Simulation summary

Crystal; Space group; Theory; Remark; Formation energy [eV per atom]
hexagonal BaCNa4S; P-6m2; SevenNet-l3i5 (machine-learned potential); -; 0.09
tetragonal Cl6CsKSn; P42/mmc; DFT (PBEsol); -; -1.55
BaMgOS; Cmcm; DFT (PBEsol); -; -2.27
KAgIn2S4; I-4; DFT (PBE); -; -0.64
monoclinic ordered MgBr0.5Cl1.5; C2/m; PBE+D3(BJ); -; -1.93
orthorhombic NbW3; Cmmm; SevenNet-0 (machine-learned potential); -; -0.08
orthorhombic ordered Sn0.375Si0.625; Pmm2; PET-OMat-S (machine-learned potential); -; 0.15
monoclinic GeLa2O7Si; Cm; AM05; doubtful: it includes the strain energy of another functional's geometry; -2.84
orthorhombic Co7Fe; Fmmm; MACE-MPA-0 (machine-learned potential); -; 0.02
tetragonal Ag2AsAuS4; P-42m; PET-OMat-S (machine-learned potential); -; 0.00
β-NaFeO2-type GeN2Zn; -; DFT (PBE); -; -0.15
Nb2VSi6; C222; PET-OMat-S (machine-learned potential); -; -0.50
tetragonal CoNi2P8Zr4; P-4m2; DFT (PBE); -; -0.98
LaNiPS; P4/nmm; DFT (PBEsol); -; -1.19
tetragonal ordered Ta0.6Nb0.4C; I4/mmm; DFT (PBE); -; -0.63
orthorhombic CdHg3S2Te2; Cmm2; DFT (PBEsol); -; -0.20